DFT results

Task: estimate the r²SCAN result for V₃ZnC₂ [P6₃/mmc, #194].
Answer: elastic shear modulus 135 GPa and Young modulus 330 GPa

Q: What does r²SCAN give for LaMg₂VN₄ [P3₁21, #152]?
A: The elastic shear modulus is 66 GPa and the Young modulus is 167 GPa.